First-principles data

rev-vdW-DF2 run on triclinic Nb₂Pt₂S₄TeSe₃ [P1] (remark: doubtful: it relaxed to a cell whose proportions differ from the given one's by over 8%) finished: N(E) within ~0.4 eV of EF = 0.496 states/eV per atom, ΔE_mix vs. Cm NbPtS₂Se₂ and Cm NbPtS₂Te₂ = -7.345 meV/atom
DD-RSH-CAM run on rhombohedral cesium lead trifluoride finished: calculated widest gap in the density of states around EF = 6.340 eV, calculated energy gap between occupied and unoccupied states = 6.340 eV
HSEsol run on CsRbCaCl₄, film, in (100) orientation,, thickness of about 8 Å, with substitution of the outermost Ca by Sr finished: calculated min. direct gap = 5.766 eV
TM run on monoclinic LaFe₅Al₇ [C2], point defect Au_Fe (next to 7 Al and 3 Fe), 1 in every 10 substituted finished: N(E) within ~0.4 eV of EF = 0.591 states/eV per atom, spin polarization around the Fermi energy = -21.72 %, net spin magnetization integrated over the cell = 16.48 μB, maximum site-projected spin moment = 2.309 μB
r²SCAN run on rhombohedral Ti₈Ta₂Al₄C₅Cl [R3m], middle dopant–dopant configuration (remark: doubtful: the reference from which the result counts may be unsound) finished: pair association energy (negative favors association) = 0.299 eV
PBEsol run on Pt3Ag5 [P4/mmm], (110) surface, 7.9 Å film finished: N(E) within ~0.2 eV of EF = 0.688 states/eV per atom
HSE06 run on orthorhombic Sr₈MgIn₂ [Immm], (010) slab, thickness t = 9.6 Å finished: calculated energy gap = 0.00 eV
rev-vdW-DF2 run on CsHgTlCl6 [P312] (remark: doubtful: it includes the strain energy of another functional's geometry) finished: formation energy from the elements = -1.08 eV per atom
MS-PBEl run on Y8Sb3PTe4 [R-3m], neutral Te vacancy (site 1 of 2), 32-atom cell finished: N(E) within ~0.4 eV of EF = 0.454 states/eV per atom
HISS run on ScHfZr6 [Amm2], V substituting for Hf, 1 in 4 finished: N(E) within ~0.4 eV of EF = 0.563 states/eV per atom
PBEsol run on BaAg2SiSTe3 [P1], P substituting for S, 1 in 4 finished: calculated widest gap in the density of states around EF = 0.321 eV, calculated energy gap between occupied and unoccupied states = 0.000 eV
HSE06 run on WRh₂Cu, film, in (100) orientation,, ~8 Å slab cut parallel to {110} of the tetragonal parent structure, with Ni occupying the outermost Cu sites finished: calculated energy gap = 0.00 eV
optB86b-vdW run on orthorhombic Zr₃AlN [Cmcm], point defect S_N, 1 in every 6 substituted finished: N(E) within ~0.4 eV of EF = 0.611 states/eV per atom
HSE06 run on hexagonal Ti₄CuGaN₂ [P6̄m2], (112̄0) slab, thickness t = 7.4 Å finished: work function = 3.05 eV
BLYP run on orthorhombic Sc₂InAl₂N₅ [Imm2], point defect In_Al[0] (site 1 of 2), relative to the pure elements, supercell of 50 atoms (remark: doubtful: it includes the strain energy of another functional's geometry) finished: defect formation enthalpy ΔHf = 4.57 eV
PBEsol run on tetragonal SrSc₄Ni₅ [P4/mmm], (110) slab, thickness t = 4.5 Å finished: work function = 2.94 eV
OFR2 run on rhombohedral Co₃GaAl₃ [R3̄m] finished: magnetization M = 0.13 μB per atom
r²SCAN run on orthorhombic ScIr₂Ga₇ [Fmmm], point defect Hg_Ga (4-fold site), 1 in every 21 substituted finished: N(E) within ~0.4 eV of EF = 0.410 states/eV per atom
r2SCAN+SOC run on tetragonal Hf₄NbC₂N₃ [I4mm], point defect V_C[0] (next to 2 Hf and 4 Nb), 50 atoms per supercell finished: N(E) within ~0.4 eV of EF = 0.288 states/eV per atom
PBEsol run on trigonal EuMg₂Sb₂ [P3̄m1], point defect Y_Eu, 1 in every 6 substituted (remark: doubtful) finished: N(E) within ~0.4 eV of EF = 1.015 states/eV per atom
SevenNet-0 (machine-learned potential) run on hexagonal Mg₃Y₃Au₂Al [P6̄2m], point defect Al_Au[0], relative to the pure elements, supercell of 27 atoms finished: defect formation enthalpy ΔHf = 1.03 eV
HSE06 run on Hf3Rh2CuGaAl2 [Cm] (remark: doubtful: the average over energy may be far from the value at the Fermi level itself, and can even change the other way) finished: N(E) within ~0.4 eV of EF = 0.248 states/eV per atom
MS-B86bl run on orthorhombic Au₂CuSn₃ [Cmcm], point defect Pt_Au, with 25% platinum finished: N(E) within ~0.4 eV of EF = 0.374 states/eV per atom
PBEsol run on cubic TaCo₂ [Fd3̄m], point defect W_Ta, 1 in every 8 substituted finished: N(E) within ~0.4 eV of EF = 1.425 states/eV per atom, spin polarization around the Fermi energy = -9.81 %, maximum site-projected spin moment = 0.318 μB